{"formula": "Fe1 Mn6 N2 Sn1", "sg": "P4/mmm", "xc": "r2SCAN", "unscreened Drude plasma frequency ħω_p [eV]": 3.12, "minimum unscreened plasma energy over polarizations [eV]": 3.01, "lowest plasmon excitation energy [eV]": 15.20, "solar absorptivity of the opaque material [%]": 48, "T_vis of a 10 nm film [%]": 29, "spectral width of the hyperbolic regime [eV]": 0.00}
{"formula": "Al4 Cu1 La2 Rh3", "sg": "P-4m2", "xc": "r2SCAN", "unscreened Drude plasma frequency ħω_p [eV]": 4.29, "minimum unscreened plasma energy over polarizations [eV]": 3.06, "lowest plasmon excitation energy [eV]": 13.82, "plasmonic quality factor −ε_1/ε_2 at 633 nm": 0.29, "solar absorptivity of the opaque material [%]": 36, "T_vis of a 10 nm film [%]": 26}
{"formula": "Au1 Ga2 Sc5", "sg": "I4/mcm", "xc": "r2SCAN", "unscreened Drude plasma frequency ħω_p [eV]": 1.67, "minimum unscreened plasma energy over polarizations [eV]": 1.24, "lowest plasmon excitation energy [eV]": 13.70, "plasmonic quality factor −ε_1/ε_2 at 633 nm": 0.43, "solar absorptivity of the opaque material [%]": 44, "T_vis of a 10 nm film [%]": 42}
{"formula": "Ca1 Mo6 Te6", "sg": "P-6", "xc": "r²SCAN+rVV10", "unscreened Drude plasma frequency ħω_p [eV]": 1.66, "minimum unscreened plasma energy over polarizations [eV]": 0.35, "lowest plasmon excitation energy [eV]": 0.64, "onset of interband transitions [eV]": 1.08, "width Δ(ħω) of the transparency band above the plasmon [eV]": 0.44, "solar absorptivity of the opaque material [%]": 57}
{"formula": "Mo2 Nb5 W5", "sg": "C2/m", "xc": "r2SCAN", "unscreened Drude plasma frequency ħω_p [eV]": 6.63, "minimum unscreened plasma energy over polarizations [eV]": 6.33, "lowest plasmon excitation energy [eV]": 10.71, "plasmonic quality factor −ε_1/ε_2 at 633 nm": 0.14, "solar absorptivity of the opaque material [%]": 34, "T_vis of a 10 nm film [%]": 19}
{"formula": "Rh1 Zn2", "sg": "Cmcm", "xc": "r2SCAN", "unscreened Drude plasma frequency ħω_p [eV]": 5.20, "minimum unscreened plasma energy over polarizations [eV]": 4.18, "lowest plasmon excitation energy [eV]": 14.97, "plasmonic quality factor −ε_1/ε_2 at 633 nm": 0.19, "solar absorptivity of the opaque material [%]": 42, "T_vis of a 10 nm film [%]": 27}
{"formula": "Ga2 In3 Mg8", "sg": "Cmmm", "xc": "r2SCAN", "unscreened Drude plasma frequency ħω_p [eV]": 3.98, "minimum unscreened plasma energy over polarizations [eV]": 3.69, "lowest plasmon excitation energy [eV]": 11.60, "plasmonic quality factor −ε_1/ε_2 at 633 nm": 0.07, "solar absorptivity of the opaque material [%]": 34, "T_vis of a 10 nm film [%]": 11}
{"formula": "GaTh4Se3", "sg": "Pm-3m", "xc": "r²SCAN+rVV10", "unscreened Drude plasma frequency ħω_p [eV]": 4.00, "lowest plasmon excitation energy [eV]": 13.73, "plasmonic quality factor −ε_1/ε_2 at 633 nm": 0.25, "solar absorptivity of the opaque material [%]": 43, "T_vis of a 10 nm film [%]": 41, "average interband ε₂ between 800 and 2500 nm": 32}
{"formula": "ZrAuGaSn", "sg": "Pmmm", "xc": "r2SCAN", "unscreened Drude plasma frequency ħω_p [eV]": 5.39, "minimum unscreened plasma energy over polarizations [eV]": 4.74, "lowest plasmon excitation energy [eV]": 14.15, "solar absorptivity of the opaque material [%]": 40, "T_vis of a 10 nm film [%]": 17, "spectral width of the hyperbolic regime [eV]": 0.00}
{"formula": "LaRhPdIn", "sg": "P-6m2", "xc": "r2SCAN", "unscreened Drude plasma frequency ħω_p [eV]": 3.89, "minimum unscreened plasma energy over polarizations [eV]": 2.88, "lowest plasmon excitation energy [eV]": 10.39, "plasmonic quality factor −ε_1/ε_2 at 633 nm": 0.10, "solar absorptivity of the opaque material [%]": 41, "T_vis of a 10 nm film [%]": 30}
{"formula": "S3 Se2 Y6 Zn1", "sg": "C2/m", "xc": "r2SCAN", "unscreened Drude plasma frequency ħω_p [eV]": 3.26, "minimum unscreened plasma energy over polarizations [eV]": 3.18, "lowest plasmon excitation energy [eV]": 16.93, "plasmonic quality factor −ε_1/ε_2 at 633 nm": 0.20, "solar absorptivity of the opaque material [%]": 51, "T_vis of a 10 nm film [%]": 47}
{"formula": "Cu1 Ga3 Sc2", "sg": "Pmm2", "xc": "r2SCAN", "unscreened Drude plasma frequency ħω_p [eV]": 4.55, "minimum unscreened plasma energy over polarizations [eV]": 3.90, "lowest plasmon excitation energy [eV]": 14.41, "plasmonic quality factor −ε_1/ε_2 at 633 nm": 0.02, "solar absorptivity of the opaque material [%]": 45, "T_vis of a 10 nm film [%]": 28}
{"formula": "La3Au2Zn2Ge4", "sg": "Immm", "xc": "r2SCAN", "unscreened Drude plasma frequency ħω_p [eV]": 2.81, "minimum unscreened plasma energy over polarizations [eV]": 1.87, "lowest plasmon excitation energy [eV]": 13.18, "solar absorptivity of the opaque material [%]": 48, "T_vis of a 10 nm film [%]": 22, "spectral width of the hyperbolic regime [eV]": 0.00}
{"formula": "Ag2 Hf3 Mg2", "sg": "Cmmm", "xc": "r2SCAN", "unscreened Drude plasma frequency ħω_p [eV]": 3.67, "minimum unscreened plasma energy over polarizations [eV]": 2.44, "lowest plasmon excitation energy [eV]": 12.77, "plasmonic quality factor −ε_1/ε_2 at 633 nm": 0.36, "solar absorptivity of the opaque material [%]": 34, "T_vis of a 10 nm film [%]": 18}
{"formula": "LaCo2Al2B", "sg": "P4/mmm", "xc": "r2SCAN", "unscreened Drude plasma frequency ħω_p [eV]": 3.55, "minimum unscreened plasma energy over polarizations [eV]": 3.27, "lowest plasmon excitation energy [eV]": 14.83, "solar absorptivity of the opaque material [%]": 51, "T_vis of a 10 nm film [%]": 30, "spectral width of the hyperbolic regime [eV]": 0.00}
{"formula": "Ta5Ru6In", "sg": "P2/m", "xc": "r2SCAN", "unscreened Drude plasma frequency ħω_p [eV]": 3.41, "minimum unscreened plasma energy over polarizations [eV]": 2.66, "lowest plasmon excitation energy [eV]": 23.08, "solar absorptivity of the opaque material [%]": 44, "T_vis of a 10 nm film [%]": 16, "spectral width of the hyperbolic regime [eV]": 0.00}
{"formula": "As2 Mo1 Sc6", "sg": "P-62m", "xc": "r2SCAN", "unscreened Drude plasma frequency ħω_p [eV]": 1.19, "minimum unscreened plasma energy over polarizations [eV]": 1.07, "lowest plasmon excitation energy [eV]": 15.79, "plasmonic quality factor −ε_1/ε_2 at 633 nm": 0.11, "solar absorptivity of the opaque material [%]": 49, "T_vis of a 10 nm film [%]": 31}
{"formula": "Cu4 In2 Mn1 Ti1", "sg": "P4/mmm", "xc": "r2SCAN", "unscreened Drude plasma frequency ħω_p [eV]": 4.20, "minimum unscreened plasma energy over polarizations [eV]": 4.04, "lowest plasmon excitation energy [eV]": 13.44, "solar absorptivity of the opaque material [%]": 47, "T_vis of a 10 nm film [%]": 26, "spectral width of the hyperbolic regime [eV]": 0.00}
{"formula": "In1 Nb4 Ta3", "sg": "P4/mmm", "xc": "r2SCAN", "unscreened Drude plasma frequency ħω_p [eV]": 4.82, "minimum unscreened plasma energy over polarizations [eV]": 4.70, "lowest plasmon excitation energy [eV]": 20.40, "plasmonic quality factor −ε_1/ε_2 at 633 nm": 0.23, "solar absorptivity of the opaque material [%]": 37, "T_vis of a 10 nm film [%]": 23}
{"formula": "Ca2 Sb1 Se1", "sg": "C2/m", "xc": "r²SCAN+rVV10", "unscreened Drude plasma frequency ħω_p [eV]": 3.50, "minimum unscreened plasma energy over polarizations [eV]": 0.17, "lowest plasmon excitation energy [eV]": 2.35, "onset of interband transitions [eV]": 0.56, "width Δ(ħω) of the transparency band above the plasmon [eV]": 0.00, "solar absorptivity of the opaque material [%]": 60}
{"formula": "La1 O1 P1 Pd1", "sg": "P4/nmm", "xc": "r2SCAN", "unscreened Drude plasma frequency ħω_p [eV]": 4.08, "minimum unscreened plasma energy over polarizations [eV]": 0.46, "lowest plasmon excitation energy [eV]": 1.68, "width Δ(ħω) of the transparency band above the plasmon [eV]": 0.22, "solar absorptivity of the opaque material [%]": 57, "T_vis of a 10 nm film [%]": 53}
{"formula": "Mo14 W1 Zr1", "sg": "Cmmm", "xc": "r2SCAN", "unscreened Drude plasma frequency ħω_p [eV]": 7.38, "minimum unscreened plasma energy over polarizations [eV]": 7.11, "lowest plasmon excitation energy [eV]": 11.12, "plasmonic quality factor −ε_1/ε_2 at 633 nm": 0.02, "solar absorptivity of the opaque material [%]": 33, "T_vis of a 10 nm film [%]": 14}
{"formula": "Ir2 Nb1 Sr1 Ti1", "sg": "I-4m2", "xc": "r2SCAN", "unscreened Drude plasma frequency ħω_p [eV]": 2.91, "minimum unscreened plasma energy over polarizations [eV]": 2.86, "lowest plasmon excitation energy [eV]": 13.28, "solar absorptivity of the opaque material [%]": 51, "T_vis of a 10 nm film [%]": 30, "spectral width of the hyperbolic regime [eV]": 0.00}
{"formula": "Ga3 La2 Pt4 Y1", "sg": "P-4m2", "xc": "r2SCAN", "unscreened Drude plasma frequency ħω_p [eV]": 3.86, "minimum unscreened plasma energy over polarizations [eV]": 2.40, "lowest plasmon excitation energy [eV]": 13.12, "plasmonic quality factor −ε_1/ε_2 at 633 nm": 0.12, "solar absorptivity of the opaque material [%]": 44, "T_vis of a 10 nm film [%]": 34}